Simulation summary

hydrolytic cleavage by H3O⁺(aq) of the Si–N bond in Si(OSiH3)2(NH2)-NHSiH3 (a molecular model of SiO_xN_y), 3 further explicit waters, etchant at 1 mol/L, associative path by r²SCAN-D4/SMD//B3LYP-D4 (remark: this method missed its lab check; ωB97M-V's Si-N barriers are far below those from measured etch rates) => Gibbs energy barrier at 25 °C (largest rise from the reactants or any minimum reached first) 25.5 kJ/mol, log10 of the Eyring rate per bond in s⁻¹ (25 °C, 1 mol/L of etchant) 8.3
(La, P) co-doped rutile TiO2 with 1 La and 1 P on Ti sites in 8 formula units, lowest arrangement found, stress-free, space group P1, the ideal rutile cell's axes a ≤ b by LDA (remark: not checked against measurements; the rutile cell is partly reconstructed; undoped rutile TiO2 comes out much too soft; includes local shifts around the defects) => mean polar displacement of Ti along a 0.028 Å, mean polar displacement of Ti along b 0.057 Å, mean polar displacement of Ti along c 0.070 Å, ionic polarization from formal charges 49.6 μC/cm²
decomposition of surface-bound MoO(OH)Cl2 to surface-bound MoOCl2 and OH on silicon-terminated Mo5Si3(110) by harmonic transition-state theory on rev-vdW-DF2 (remark: this method missed its lab check on barriers; a bond is so stretched that an adsorbate may be little more than its pieces; the barrier may be far too high, as the path may not begin at the reactant's lowest pose; no saddle, as the path falls straight to the products) => log10 of the forward rate constant in s⁻¹ (200 °C) 7.2, log10 of the forward rate constant in s⁻¹ (300 °C) 8.0, log10 of the forward rate constant in s⁻¹ (400 °C) 8.6
the aqueous cleavage of the Si-O bond of Si(OH)3-OAs(OH)2 (a cluster model of arsenic-doped oxide) by F⁻, 3 further explicit waters, etchant at 1 mol/L, associative path by r²SCAN-D4/SMD//B3LYP-D4 (remark: this method missed its lab check) => Gibbs energy barrier at 25 °C (largest rise from the reactants or any minimum reached first) 34.0 kJ/mol, log10 of the Eyring rate per bond in s⁻¹ (25 °C, 1 mol/L of etchant) 6.8
amorphous indium zinc oxide with an atomic In:Zn ratio of 1:5, O atom (bonded to 1 In and 3 Zn; 2.97 Å from the defect) at interstitial H (charge +1; as a hydroxyl; nearest metals Zn at 2.3 Å, Zn at 2.4 Å, Zn at 2.4 Å, Zn at 2.5 Å and Zn at 2.9 Å) by LAK on r²SCAN geometries (remark: such values missed their lab check; a learned potential made the glass; includes a lasting rearrangement of the glass) => quadrupole coupling C_Q of ¹⁷O 2.44 MHz
(0001) face of beta-Si3N4 carrying 6.0 NH2 sites and 6.0 NH sites per nm², band of the C-H stretch of CH3 bonded to N (the lower in wavenumber of 2 such; 2 modes per cell) at the reacting site after the step N-H* + SiMe2(NMe2)2 → N-SiMe2(NMe2)* + HNMe2, 1.5 nm² cell by GGA-PBEsol (remark: the product may have lower forms) => mean length of the stretching bonds 1.114 Å
decomposition of chemisorbed or physisorbed CH2CHCH2 to surface-bound CH2CHCH and H on Ni/Si-terminated NiSi(111) by r²SCAN+rVV10//rev-vdW-DF2 (remark: the same calculation in rev-vdW-DF2 missed its lab check; the barrier may be too low, as DFT didn't follow the whole path) => activation barrier from the adsorbed reactant 1.34 eV
isolated neutral F–K atom pair, lowest electronic state found, classical scattering by the repulsive part of the potential, by centre-of-mass energy by scalar-relativistic LDA (remark: not checked against measurements) => momentum-transfer cross section (at 100 eV) 2.18 Å², momentum-transfer cross section (at 300 eV) 1.27 Å², momentum-transfer cross section (at 1000 eV) 0.590 Å², momentum-transfer cross section (at 3000 eV) 0.235 Å²
the gas-phase dissociation WFCl2⁺ → WCl2 + F⁺ by ωB97M-V//ωB97X-D3(BJ) (remark: not checked against measurements; a ground state's spin is unsure) => dissociation energy at 0 K 14.84 eV
Mo(110)-(2×1) with 0.5 ML of O in threefold hollow sites, O atom (in CH3O; bonded to C, and to 3 Mo of the surface) of reacted SiMe3(OMe) (split into C3H9Si (on O) and CH3O (on Mo)), coverage 0.89 per nm² by r²SCAN ΔSCF on r²SCAN+rVV10 geometries (remark: its lab check passed, but had no case like this; other products may be lower) => core-level O 1s binding energy (from the Fermi level, calibrated to one measured line) 532.08 eV
H at an interstitial site in amorphous In-Ga-Zn oxide (In:Ga:Zn = 5:1:6 at. ratio), 162-atom sample no. 7, Fermi level at the conduction band minimum, against ½H2 by HSE (remark: a learned potential made the glass; not checked against measurements; includes a lasting rearrangement of the glass) => formation energy at the most stable site (charge -1, as a hydroxyl beside two trapped electrons) -0.16 eV
gaseous LaO(OH), name: hydroxooxolanthanum by ωB97M-V//ωB97X-D3(BJ) => La 6s share of the extra electron's orbital in the relaxed anion 58 %, La 5d share of the extra electron's orbital in the relaxed anion 5 %, share of the extra electron's orbital in the relaxed anion that lies outside the free atoms' occupied shells 35 %, root-mean-square radius of the extra electron's orbital in the relaxed anion 3.4 Å